Simulation summary

[r2SCAN+rVV10] wurtzite-phase AlN(0001) layer between two aluminum (111) contacts held at the same potential, 6 cation planes thick, fcc Al strained to fit the film, abrupt single-domain model (remark: not checked against measurements): bulk ⟨Δz⟩ (mean out-of-plane polar cation–anion offset) = 0.59 Å